Calculated properties

OFR2 run on Ru2Ga3 [I4/mmm, no. 139] finished: electronic density of states near the Fermi level (within about 0.2 eV) = 0.385 states/eV per atom
r²SCAN run on TaNbAsBi [Pc, no. 7] finished: electronic density of states near the Fermi level (within about 0.2 eV) = 0.210 states/eV per atom
HSE12s+SOC run on Mo2Ag2Cu [I4mm, no. 107], under 4 GPa finished: electronic density of states near the Fermi level (within about 0.2 eV) = 0.556 states/eV per atom
HSE03 run on HfPt6Ga [P4/mmm, no. 123] finished: electronic density of states near the Fermi level (within about 0.2 eV) = 0.434 states/eV per atom
AM05 run on Ba2TiS2Te2 [I4/mmm, no. 139], in the Ba2ZrS2Te2 lattice finished: electronic density of states near the Fermi level (within about 0.2 eV) = 0.294 states/eV per atom
rev-vdW-DF2 run on MoTa2VC2 [Pm, no. 6] finished: electronic density of states near the Fermi level (within about 0.2 eV) = 0.442 states/eV per atom
r²SCAN run on β-MoGe2 [I4/mmm], -3.6% uniaxial strain along [100] finished: electronic density of states near the Fermi level (within about 0.2 eV) = 0.218 states/eV per atom, mean magnitude of the group velocity on the Fermi surface = 4.097 10⁵ m/s, strain energy = 19.05 meV per atom, uniaxial tensile stress (negative in compression) = -11.23 GPa
HSEsol run on ω-Ti, -1.5% uniaxial strain parallel to [0001] finished: electronic density of states near the Fermi level (within about 0.2 eV) = 0.412 states/eV per atom, mean magnitude of the group velocity on the Fermi surface = 2.120 10⁵ m/s, strain energy = 3.234 meV per atom, uniaxial tensile stress (negative in compression) = -4.742 GPa